transition-state theory on r2SCAN+rVV10 (no better than guessing on published processes) run on bare W(110) as against amorphous SiO2 with 4.1 × 10¹⁴ OH/cm², initial uptake of HfCl4 after the inhibitor iodoethane (100 Pa; a full layer wherever it stays), p_precursor = 10 Pa (remark: this method missed its lab check on sticking probabilities; first steps on ideal surfaces, not a film's selectivity; one patch of a glass that a learned potential made; the limits are for a further step that takes 1 s or no time; the slab has a lower form; this approach missed its lab check on selectivity; uptake on W(110) is rough) finished: lower limit of the common logarithm of the W(110)-to-SiO2 uptake-rate ratio at 150 °C = -17.5, lower limit of the common logarithm of the W(110)-to-SiO2 uptake-rate ratio at 250 °C = -17.6, lower limit of the common logarithm of the W(110)-to-SiO2 uptake-rate ratio at 350 °C = -17.6, upper bound of log_10(r_W(110)/r_SiO2), r = uptake rate, at 150 °C = -4.5, upper bound of log_10(r_W(110)/r_SiO2), r = uptake rate, at 250 °C = -4.5, upper bound of log_10(r_W(110)/r_SiO2), r = uptake rate, at 350 °C = -4.4